First-principles data

Q: What does r²SCAN give for a stack of amorphous La2O3 on amorphous HfO2 (interface 2) (remark: one small model of the interface; the same calculation in HSE06 missed its lab check)?
A: The valence band offset, VBM of amorphous La2O3 minus VBM of amorphous HfO2 is 0.65 eV and the electron barrier height from the amorphous La2O3 CBM to the amorphous HfO2 CBM is 0.06 eV.

Q: What does HISS give for a stack of monoclinic ZrO2(001) on amorphous SiO2 (int. 1) (remark: one small model of the interface; the same calculation in HSE06 missed its lab check)?
A: The valence band offset (VBM of monoclinic ZrO2 less that of amorphous SiO2) is 0.62 eV and the conduction band offset (CBM of amorphous SiO2 less that of monoclinic ZrO2) is 1.89 eV.

Task: estimate the r²SCAN result for a stack of Al-doped HfO2/SiO2 on Si(001) (interface 3, the second interface of SiO2 with HfO2) (remark: one small model of the interface; the same calculation in HSE06 missed its lab check).
Answer: valence band offset, VBM of amorphous SiO2 minus VBM of amorphous HfO2 -0.41 eV and electron barrier height from the amorphous SiO2 CBM to the amorphous HfO2 CBM -1.51 eV

Task: estimate the TASK result for an a-Al2O3 overlayer on an a-InGaZnO4 underlayer (int. 2) (remark: one small model of the interface; the same calculation in HSE06 missed its lab check).
Answer: valence band offset, VBM of amorphous InGaZnO4 minus VBM of amorphous Al2O3 -0.03 eV and electron barrier height from the amorphous InGaZnO4 CBM to the amorphous Al2O3 CBM 3.68 eV

Q: What does TASK give for a stack of amorphous HfO2 on monolayer WSe2 (int. 1) (remark: one small model of the interface; the same calculation in HSE06 missed its lab check)?
A: The valence band offset (VBM of monolayer WSe2 less that of amorphous HfO2) is 1.87 eV and the conduction band offset (CBM of amorphous HfO2 less that of monolayer WSe2) is 1.96 eV.

Task: estimate the r²SCAN result for an a-HfO2 overlayer on an a-InGaZnO4 underlayer (int. 1) (remark: one small model of the interface; the same calculation in HSE06 missed its lab check).
Answer: valence band offset, VBM of amorphous InGaZnO4 minus VBM of amorphous HfO2 -0.18 eV and electron barrier height from the amorphous InGaZnO4 CBM to the amorphous HfO2 CBM 3.11 eV

Q: What does HSE06 give for a ZrO2/SiO2/Si(001) stack (interface 1, the upper (001) face of Si against SiO2) (remark: one small model of the interface; this method missed its lab check)?
A: The valence-band offset between Si and amorphous SiO2, positive when the Si VBM is higher is 3.96 eV and the E_CBM(a-SiO2) − E_CBM(Si) is 2.38 eV.

Task: estimate the HISS result for an a-Hf0.5Zr0.5O2 overlayer on an a-SiO2 underlayer (int. 1) (remark: one small model of the interface; the same calculation in HSE06 missed its lab check).
Answer: valence band offset, VBM of amorphous Hf0.5Zr0.5O2 minus VBM of amorphous SiO2 0.89 eV and electron barrier height from the amorphous Hf0.5Zr0.5O2 CBM to the amorphous SiO2 CBM 1.55 eV

Task: estimate the HSE06 result for a stack of amorphous SiO2 on amorphous InGaZnO4 (interface 1) (remark: one small model of the interface; this method missed its lab check).
Answer: valence band offset, VBM of amorphous InGaZnO4 minus VBM of amorphous SiO2 0.38 eV and electron barrier height from the amorphous InGaZnO4 CBM to the amorphous SiO2 CBM 4.47 eV

Task: estimate the r²SCAN result for a stack of SiO2 on Si(110) (model 2) (int. 2) (remark: one small model of the interface; the same calculation in HSE06 missed its lab check).
Answer: valence-band offset between Si and amorphous SiO2, positive when the Si VBM is higher 3.13 eV and E_CBM(a-SiO2) − E_CBM(Si) 2.47 eV

Task: estimate the rev-vdW-DF2 result for a single BN sheet on a polar monolayer Al2Se3 substrate of the α-In2Se3 structure type (√7×√7 on √3×√3 cells, rotated by 11°, the polar layer strained to fit, the polar layer's dipole away from BN, which lies on its sixfold side) (remark: not checked against measurements).
Answer: valence band offset (BN VBM minus polar-layer VBM) 0.593 eV and valence band edge Ev of BN referenced to the vacuum level beneath the polar layer -4.483 eV

Task: estimate the TASK result for a stack of nitrided GeO2 on Ge(001) (interface 1) (remark: one small model of the interface; the same calculation in HSE06 missed its lab check).
Answer: valence-band offset between Ge and amorphous GeO2, positive when the Ge VBM is higher 3.10 eV and E_CBM(a-GeO2) − E_CBM(Ge) 1.41 eV

Q: What does r²SCAN give for a stack of SiO2 on 3C-SiC(001) (int. 2) (remark: one small model of the interface; the same calculation in HSE06 missed its lab check)?
A: The valence band offset (VBM of 3C-SiC less that of amorphous SiO2) is 1.69 eV and the conduction band offset (CBM of amorphous SiO2 less that of 3C-SiC) is 2.95 eV.

Task: estimate the TASK result for a stack of amorphous Al2O3 on SnO(001) (interface 2) (remark: one small model of the interface; the same calculation in HSE06 missed its lab check).
Answer: height of the SnO valence band maximum above that of amorphous Al2O3 3.00 eV and CB offset for electrons in SnO at the barrier of amorphous Al2O3, EC(a-Al2O3) − EC(SnO) 2.68 eV

Q: What does HISS give for an a-HfO2 overlayer on an a-InGaZn4O7 underlayer (int. 2) (remark: one small model of the interface; the same calculation in HSE06 missed its lab check)?
A: The valence band offset, VBM of amorphous InGaZn4O7 minus VBM of amorphous HfO2 is 0.05 eV and the electron barrier height from the amorphous InGaZn4O7 CBM to the amorphous HfO2 CBM is 2.91 eV.

Task: estimate the r2SCAN+rVV10 result for 1L-HfS2 on polar 1L-CuInP2S6 ((√3×√3)R30° on (1×1), polar layer strained to fit, with HfS2 on its Cu-free face and its dipole pointing away from that face) (remark: not checked against measurements).
Answer: valence band offset (HfS2 VBM minus polar-layer VBM) -0.063 eV, valence band edge Ev of HfS2 referenced to the vacuum level beneath the polar layer -6.210 eV, E_CBM(HfS2) − E_CBM(polar layer) -0.182 eV and vacuum-aligned CBM of HfS2 (vacuum reference below the polar layer) -4.595 eV

Task: estimate the TASK result for a stack of SiO2 on Si0.75Ge0.25(110) strained to Si (int. 2) (remark: one small model of the interface; the same calculation in HSE06 missed its lab check).
Answer: height of the Si0.75Ge0.25 valence band maximum above that of amorphous SiO2 3.63 eV and CB offset for electrons in Si0.75Ge0.25 at the barrier of amorphous SiO2, EC(a-SiO2) − EC(Si0.75Ge0.25) 4.05 eV